First-principles data

formula  space group  system  method  remark  result
ordered Cd0.5Zn0.5Te  Cm  interstitial Cd  r2SCAN+rVV10 with HSE06 band edges  -  E_ZPL (hole capture, initial charge 0) 1.00 eV; Franck–Condon shift for hole capture at charge 0 0.21 eV; average phonon energy ⟨ħω⟩ for hole trapping at a defect of charge 0 17 meV; lower-bound estimate of the Huang–Rhys parameter S for hole trapping in charge state 0 12.1; crossing-point barrier for nonradiative multiphonon hole capture by the center in charge state 0 0.76 eV; free-to-bound emission peak (radiative hole capture, initial q = 0) 0.79 eV
Na2AuBi  Cmcm  (110) surface, ending in half a plane of Na over Bi, from the bulk band edges  r2SCAN+rVV10  -  EA 2.91 eV
Y2Ni12P7(10-10)  P-6  top layer NiP, then Ni  r²SCAN  -  WF 4.92 eV
InP  -  V migration by the interstitial mechanism, zinc-blende, charge +2, unpaired electrons: 3  RPA+ on r2SCAN's orbitals  -  migration energy Em for 3D transport 0.93 eV
Lu0.375Y0.625VO3  Pnma  random alloy  r2SCAN+U  -  ΔHf -3.27 eV per atom
bixbyite In2O3  Ia-3  C on O's site next to Hf on In's site  PBE0  the host may rearrange around C_O–Hf_In(+5); C_O–Hf_In(+5) may not be converged; the host may rearrange around C_O(+4)  binding energy Eb ((C_O-Hf_In)[5+] from C_O[4+] + Hf_In[+], isolated defects minus complex) -1.71 eV
karrooite (MgTi2O5)  Cmcm  interstitial O  r2SCAN with HSE06 band edges  further charges may be stable  number of unpaired electrons in the +3 charge state 1; number of unpaired electrons in the +2 charge state 0.00; number of unpaired electrons in the +1 charge state 1; number of unpaired electrons in the 0 charge state 0.00; number of unpaired electrons in the -2 charge state 0.00
Ta2MoO6  C2/m  (110) surface, ending in O over O and Ta, from the bulk band edges  r²SCAN  -  E_vac − E_VBM 4.56 eV